Computed values

N48 W31 (0001) in P-31m; r2SCAN meta-GGA; specific surface energy 1.82 J/m²
Ti3NbC3N in Pm-3m, (100) surface; r2SCAN meta-GGA; specific surface energy 1.61 J/m²
Ca5Mg4V6O24 in Fddd, (111) surface; r2SCAN meta-GGA (remark: may be polar); specific surface energy 1.19 J/m²
Ge1 Hf3 N1 (131) in Cmcm; r2SCAN meta-GGA; specific surface energy 1.96 J/m²
HfMo7N12 in Cm, (11-4) surface; r2SCAN meta-GGA; specific surface energy 1.73 J/m²
Be1 Hg3 Se4 (101) in I-42m; r2SCAN+rVV10; specific surface energy 0.43 J/m²
(CO2)(TeF6) in P2/m, (10-1) surface; r2SCAN+rVV10; specific surface energy 0.11 J/m²
NdYGaAlO6 in P-1, (1-12) surface; r2SCAN meta-GGA; specific surface energy 1.37 J/m²
Os2 P2 Th1 (104) in P4/nmm; r2SCAN meta-GGA; specific surface energy 1.70 J/m²
Al3 Sr1 (131) in Cmcm; r2SCAN meta-GGA; specific surface energy 0.86 J/m²
As1 Ni1 Zn1 (201) in P-42m, spin-restricted; r2SCAN meta-GGA; specific surface energy 0.80 J/m²
Bi1 Ga1 Sn1 (105) in I4mm; RPBE; specific surface energy 0.21 J/m²
La3 O12 Sc5 (100) in Pm; r2SCAN meta-GGA; specific surface energy 1.23 J/m²
NaLuPt6Ag2B2 in Amm2, (001) surface; r2SCAN meta-GGA; specific surface energy 0.74 J/m²
Cd1 Mg2 P2 (112) in I-42d; r2SCAN meta-GGA; specific surface energy 0.59 J/m²
Ba23 F24 Hf1 N8 (001) in Cm; r2SCAN meta-GGA (remark: may be polar); specific surface energy 0.38 J/m²
Al1 Co3 Zr2 (10-11) in P6₃/mmc; r2SCAN meta-GGA; specific surface energy 2.18 J/m²
ordered Mg₀.₂₅Cd₀.₇₅S (210) in P-43m; r2SCAN+rVV10; specific surface energy 0.76 J/m²
Ba3AuI5 in P-6m2, (11-21) surface; r2SCAN+rVV10; specific surface energy 0.35 J/m²
Al1 Cu2 Mg3 (211) in Fd-3m; r2SCAN meta-GGA; specific surface energy 1.20 J/m²
Ge1 S2 Sc4 (011) in Cmcm; r2SCAN+rVV10; specific surface energy 1.29 J/m²
Au2 Cu1 (103) in I4/mmm; r2SCAN meta-GGA; specific surface energy 1.03 J/m²
Al1 Pt2 Sb1 Ti2 (101) in P-4m2; r2SCAN meta-GGA (remark: may be polar); specific surface energy 1.59 J/m²
Ba3 Cu2 In1 O5 Sc1 Te2 (131) in Cmmm; r2SCAN meta-GGA (remark: may be polar); specific surface energy 0.69 J/m²